Computed values

compound; space group; case; method; E_surf [J/m2]
cementite-type Pd3P(110); -; -; r2SCAN; 1.27
ZnIn2SnP4(213); I-4; -; r²SCAN+rVV10; 1.04
Ti2C (dititanium carbide); R-3m; (0001) facet; r2SCAN; 1.97
La3BeAlS7(0001); P6_3; -; r2SCAN; 0.61